Simulation summary

* amorphous Ga2O3, Ga atom (bonded to 4 O; 3.33 Å from the defect) at an O vacancy holding two H (charge 0; as two H on metals; the missing O was bonded to 3 Ga; nearest metals Ga at 1.8 Å, Ga at 1.9 Å, Ga at 2.0 Å, Ga at 2.8 Å and Ga at 3.2 Å): r2SCAN (remark: not checked against measurements; a learned potential made the glass; with the core hole its sign may differ) initial-state ΔBE(Ga 1s) vs. the Ga mean in the defect-free film -0.28 eV, initial-state ΔBE(Ga 1s) vs. the same atom without the defect -0.02 eV
* reaction Rh(EtCp)(chd)* → Rh(cyclo[CH2CHCHCHCHCH])(EtCp)* + H* on Rh(211), chd: 1,3-cyclohexadiene: harmonic transition-state theory on r2SCAN+rVV10//rev-vdW-DF2 (remark: the same calculation in rev-vdW-DF2 missed its lab check on barriers; an adsorbate's ring lies on the surface, and has nearly left its metal; the slab's lower magnetic state isn't used; further bonds break past the saddle) log₁₀ of the forward rate constant k_f (s⁻¹) at 200 °C 8.7, log₁₀ of the forward rate constant k_f (s⁻¹) at 300 °C 9.5, log₁₀ of the forward rate constant k_f (s⁻¹) at 400 °C 10.1